[r2SCAN+rVV10] surface-hydroxylated hexagonal La2O3(0001) with a rearranged, OH-bearing structure, after adsorption of 3.3 × 10¹⁴ HF molecules/cm², 1.20 nm² cell (remark: a rebuilt layer, which a real surface needn't reach): number of broken back bonds in the cell = 9
[HSE06] ordered In0.25Al0.75As [P-43m], substitutional Na on the Al site, an ordered alloy, with the pure elements as reservoirs (remark: not checked against measurements): formation energy with Fermi level in mid gap = 2.23 eV, most stable charge with Fermi level in mid gap = -2 e, formation energy with Fermi level at valence band top (charge 0) = 3.03 eV, formation energy with Fermi level at valence band top (charge -2) = 4.38 eV
[HSE06] V_O with added S near the a-SiO2/a-InGaZnO4 interface, 1.3 Å into the amorphous InGaZnO4 from interface 1 (remark: one site in one model; a metastable level; the glass itself may hold the carrier; the passivant doesn't stay bonded at the defect; includes a wider rearrangement of the stack; an unsure charge correction; this method missed its lab check): transition level above valence band of amorphous InGaZnO4 (+5/+4) = 1.98 eV
[binary-encounter-Bethe (BEB) theory on Hartree-Fock orbitals with an ωB97M-V threshold] gaseous ZrCl3(hmds), name: (bis(trimethylsilyl)amido)trichlorozirconium (remark: not checked against measurements): electron-impact ionization rate coefficient (Maxwellian electrons, kT = 2 eV) = 5.1e-16 m³/s, electron-impact ionization rate coefficient (Maxwellian electrons, kT = 3 eV) = 5.2e-15 m³/s, electron-impact ionization rate coefficient (Maxwellian electrons, kT = 5 eV) = 4.1e-14 m³/s, electron-impact ionization rate coefficient (Maxwellian electrons, kT = 10 eV) = 2.4e-13 m³/s
[PBE0-D3(BJ)//ωB97X-D3(BJ)] IrCl(CO)3 + H2O2 → Ir(OOH)(CO)3 + HCl (gas-phase protonolysis) (remark: the same calculation in ωB97M-V missed its lab check on activation energies; the saddle lies below the separated products): activation enthalpy at 298 K (from separated reactants, singlet path) = 54.3 kJ/mol
[PBEsol on HSE06 geometries] monoclinic HfO2 [P21/c], In on Hf's site next to interstitial H, charge +1, spin 1/2, about C1 symmetry, nucleus: In with 6 O at 2.07 to 2.33 Å, part of the defect, 2.51 Å from the atom with the most spin (remark: the isotropic part lacks core polarization): isotropic ¹¹⁵In hyperfine coupling a = -71.5 MHz, axial ¹¹⁵In hyperfine coupling b (A∥ = a + 2b) = 2.38 MHz
[rev-vdW-DF2] SiH2I2 on NbSi2(10-12) with Si termination and an Br precoverage of 6.5 per nm², 1.53 nm² cell (remark: the surface itself rearranges): net Bader charge on the adsorbate = 0.02 e, work function change on adsorption = 0.05 eV, highest harmonic wavenumber of the adsorbate = 2206 cm-1
[r2SCAN] amorphous InGaZnO_x (In/Ga/Zn molar ratio 2/1/2), O atom (bonded to 2 Ga and 2 Zn; 2.93 Å from the defect) at an O vacancy with one H 2.2 Å away (charge -1; as H on metal; the missing O was bonded to 3 In and 1 Ga; the metals nearest to the vacant site are Ga at 1.6 Å, In at 2.2 Å, In at 2.5 Å, In at 2.5 Å and Ga at 3.4 Å) (remark: such values missed their lab check; a learned potential made the glass; it may ionize in a larger cell; metals trap two of the electrons, and in HSE06 such forms are almost never as stable as charge +1): quadrupole coupling C_Q of ¹⁷O = 2.75 MHz, field-gradient asymmetry η = 0.12
[r2SCAN] amorphous InGaZnO_x (In/Ga/Zn molar ratio 2/3/1), O atom (neighbours Ga at 1.84 Å (which has 4 O), In at 2.17 Å (5 O), In at 2.44 Å (6 O), In at 2.49 Å (5 O); 2.49 Å from the defect) at an O vacancy with one H 2.1 Å away (charge -1; as H on metal; the missing O was bonded to 1 In and 2 Ga; the metals nearest to the vacant site are Ga at 1.6 Å, Ga at 1.6 Å, In at 2.3 Å, Ga at 3.5 Å and Ga at 3.8 Å) (remark: such values missed their lab check; a learned potential made the glass; metals trap two of the electrons, and in HSE06 such forms are almost never as stable as charge +1): quadrupole coupling C_Q of ¹⁷O = 3.07 MHz, field-gradient asymmetry η = 0.62
[HSE06] α-quartz GeO2 [P3121], substitutional Al on the Ge site, charge +1, spin 1, about C2 symmetry, nucleus: O with 1 Al at 1.84 Å and 1 Ge at 1.86 Å, with the most spin, mean of 2 alike: isotropic ¹⁷O hyperfine coupling a = -25.1 MHz, axial ¹⁷O hyperfine coupling b (A∥ = a + 2b) = -64.3 MHz, quadrupole coupling eQVzz/h of ¹⁷O = -13.5 MHz, field-gradient asymmetry η = 0.67, net spin on the atom (in its Voronoi cell) = 0.868 electrons, net s spin on the atom (in its PAW sphere) = 0.013 electrons
[HSE06-D3(BJ)//r2SCAN+rVV10] rutile-structured SnO2 (110) surface without adsorbates, etch step *Sn + *OH + HCl(g) → *Sn-Cl + H2O(g) (HCl turning OH into H2O; once the site has reacted with 1 HCl), 1.29 nm² cell (remark: not checked against measurements; a better way to the gas may need less; no saddle was found; sensitive to the slab's thickness): overall barrier (largest rise from any state to a later one, desorption included) = 2.09 eV
[PBEsol] hydroxylated α-cristobalite SiO2(101) (single silanols, 4.9 OH/nm²), band of the torsion of OH bonded to B (one mode per cell) at the reacting site before the step B-O-H* + HfCl4 → B-O-HfCl3* + HCl (earlier: BCl3 binds at O-H and loses Cl as HCl, then H2O replaces the grafted group's Cl with OH, releasing HCl (twice)), 1.6 nm² cell (remark: not checked against measurements; rough, from few k-points): infrared intensity (per cell, summed over both in-plane directions) = 89 km/mol
[LAK on r2SCAN geometries] AlAs (F-43m) with S on 3.12% of the As sites (6.8×10²⁰ cm⁻³), periodic array of neutral dopants, at the undoped r2SCAN lattice, no spin-orbit coupling (remark: the same calculation in HSE06 missed its lab check): calculated change in the band gap (undoped host with as many electrons in jellium) = -0.002 eV, optical effective mass (undoped host with as many electrons in jellium) = 0.433 m_e, unscreened plasma energy (undoped host with as many electrons in jellium) = 1.48 eV
[HSE06+rVV10 on r2SCAN+rVV10 geometries] GaS monolayer, free-standing, with one top-side S point vacancy and one Hf atom (remark: the same calculation in r2SCAN+rVV10 missed its lab check; a lower state that displaces an atom of the sheet isn't counted): binding energy (at its deepest site, against the free atom, positive if bound) = 5.20 eV, energy relative to an adatom on the pristine sheet (at its deepest site) = -4.27 eV
[r2SCAN] zinc-blende InP [F-43m], complex formed by substitutional N on the P site and a P-site vacancy, charge -1, C1 symmetry, local vibrational mode: the highest of 3: isotope shift of the harmonic wavenumber (¹⁵N in place of ¹⁴N at the defect's N) = -14.6 cm-1
[r2SCAN ΔSCF on r2SCAN+rVV10 geometries] hydroxylated anatase TiO2(001), with 4.7 terminal OH per nm², surface Ti atom (bonded to 5 O, and to O of the adsorbate; 1.6 Å below the adsorbate-free surface's top heavy atom) beside the adsorbed product of the step OH* + HCOOH → O2CH* + H2O, coverage 0.78 per nm² (remark: the real surface's full reconstruction is left out; its calibration, in a metal, may not carry over; the product may have lower forms; less sure for a transition metal in a compound): core-level Ti 2p3/2 binding energy (from the vacuum level of the adsorbate-free surface, calibrated to one measured line) = 463.62 eV
[r2SCAN on r2SCAN+rVV10 geometries] TiN(100) (clean surface), Si atom (bonded to 2 F, and to N of the surface) of intact adsorbed SiF2, coverage 0.86 per nm²: Bader charge of Si (ground state) = 1.69 e, Bader charge of Si (with the core hole, counting its charge) = 1.59 e, adsorbate's gain of Bader electrons with the core hole (which overstates the charge transfer) = 0.95
[r2SCAN+rVV10//rev-vdW-DF2] reaction MoCp(CO)2(NO)* → MoCp(CO)2* + NO* on Mo(110) precovered with 4.6 NH per nm², 1.75 nm² cell (remark: the same calculation in rev-vdW-DF2 missed its lab check on clean surfaces' barriers; an adsorbed state may be short-lived; the saddle has no imaginary mode on a rigid slab; a lower path, on which other bonds change too, may exist): activation barrier from the adsorbed reactant = 0.82 eV
[HSE06 on r2SCAN geometries] amorphous InGaZnO_x (In/Ga/Zn molar ratio 3/2/1), O atom (bonded to 3 In; 3.71 Å from the defect) at an O vacancy holding one H (charge -1; as H on metal; the missing O was bonded to 1 In, 1 Ga and 2 Zn; nearest metals Ga at 1.8 Å, Zn at 1.8 Å, In at 2.4 Å, Zn at 2.4 Å and Ga at 2.6 Å) (remark: such values missed their lab check; a learned potential made the glass; it may ionize in a larger cell; metals trap two of the electrons, and in HSE06 such forms are almost never as stable as charge +1): quadrupole coupling C_Q of ¹⁷O = 5.63 MHz
[ωB97M-V//ωB97X-D3(BJ)] TaF5 + CH3CH2OH → Ta(CH3CH2O)F4 + HF (gas-phase protonolysis): Eckart tunneling factor at the highest transition state (100 °C) = 1, Eckart tunneling factor at the highest transition state (200 °C) = 1, Eckart tunneling factor at the highest transition state (300 °C) = 1, Eckart tunneling factor at the highest transition state (400 °C) = 1
[HSE06] MgAl2O4 spinel [Fd-3m], substitutional Ti on the Mg site (remark: less sure for a partly filled d or f shell; the host's gap may be too narrow; this method missed its lab check): transition level above valence band (+2/+1) = 3.59 eV, transition level below conduction band (+2/+1) = 3.59 eV, transition level above valence band (+1/0) = 5.29 eV, transition level below conduction band (+1/0) = 1.89 eV
[LAK on r2SCAN geometries] amorphous InGaO_x (In/Ga = 1/1), O atom (bonded to 1 In and 2 Ga; 3.19 Å from the defect) at an O vacancy (charge 0; the missing O was bonded to 3 In and 1 Ga; nearest metals In at 1.7 Å, In at 2.0 Å, In at 2.4 Å, Ga at 2.4 Å and Ga at 3.4 Å) (remark: such values missed their lab check; a learned potential made the glass): quadrupole coupling C_Q of ¹⁷O = 4.85 MHz
[PBEsol] wurtzite AlN with Ca on 4.17% of the cation sites and Sn on 4.17% of the cation sites, stress-free, one quasi-random Al44Ca2Sn2N48 cell, lowest unconstrained path found for polarization reversal in 48 formula units (remark: not checked against measurements): switching barrier = 83.1 meV per formula unit
[HISS] beta-Si3N4, complex formed by substitutional Ge on the Si site and substitutional Ge on the Si site, net spin 0 μB at charge 0 and 1 μB at charge -1 (remark: one charge is never the lowest (negative U); the pair isn't bound at some charges): mass-weighted displacement ΔQ between the charge states (0/-1) = 2.67 amu^½ Å, largest displacement of an atom between the charge states (0/-1) = 0.25 Å